Computed values

## LaNbN2S (No. 99), gap: HSE06, wavelength: 589, thickness: 500
an independent-particle absorption spectrum (PBE, shifted to HSE06's gap) results
calculated energy of the absorption threshold above the fundamental gap: 0.32 eV
spread in the absorption edge across light polarizations: 0.83 eV

## Pt2Be (I4/mmm)
DFT-r2SCAN results
cell volume per atom: 12.7 Å³ per atom

## AuGa5 (No. 140)
DFT-PBEsol results
formation energy from the elements: -0.07 eV atom⁻¹

## Hg4(BF4)F (P1)
optB86b-vdW results
formation energy from the elements: -1.67 eV atom⁻¹

## BaBe2P2 (No. 139)
r2SCAN+rVV10 results
net magnetic moment μ: 0.00 μ_B/atom

## Ca2AlTaO6 (No. 148)
DD-r2SCANH with spin-orbit coupling results
calculated bandgap energy: 6.80 eV

## K2Te3 (C2/c), gap: HSE06, wavelength: 589, thickness: 500
an independent-particle absorption spectrum (r2SCAN, shifted to HSE06's gap) results
calculated energy of the absorption threshold above the fundamental gap: 0.66 eV
maximum theoretical power conversion efficiency (PCE) of a solar absorber layer 500 nm thick: 15.7 %
Δn at 589 nm: 3.408

## AlSiS4 (No. 12)
the learned potential PET-MAD, at its own relaxed structure and not DFT's results
volume V after geometry optimisation with a machine-learned force field: 22.32 Å³ per atom
formation energy from a machine learning potential at its own optimized geometries: -0.821 eV atom⁻¹
MLIP energy above competing phases (MLIP-relaxed structures): 77 meV per atom

## double perovskite NaLa2TaO6
DFT-HSE06 results
calculated minimum direct energy gap: 5.86 eV

## rock-salt barium monoselenide
Pollmann-Büttner model on r2SCAN+rVV10, with the ions' screening results
direct exciton binding energy including phonon screening: 0.0950 eV
direct-exciton radius r_exc including lattice polarization: 8.6 Å

## PbSnF4 (lead tin tetrafluoride) (No. 39)
DFT-HSE06 results
calculated bandgap energy: 4.29 eV
lab value: PbSnF4 (fluorite, Fm-3m): band gap 3.5 eV (quenched to room temperature)

## Ra4BiS5 (No. 87)
DFT-r2SCAN results
ρ: 6.22 g/cm^3
ΔE vs. competing phases: 126 meV per atom
E_coh: 4.07 eV atom⁻¹
DOS at EF: 0.15 per eV per atom

## TiRu2Be (No. 225)
DFT-PBE results
formation energy from the elements: -0.38 eV atom⁻¹

## Li2MgH4 (No. 74)
a fit to the RPA's screening (on r2SCAN's bands) results
inverse range of the dielectric screening: 1.15 Å⁻¹

## Li2Pd3Cu2 (P-3m1)
DFT-r2SCAN results
ρ(300 K): 4.2 micro-ohm cm

## LiPdSi (No. 216)
DFT-r2SCAN results
calculated bandgap energy: 0.00 eV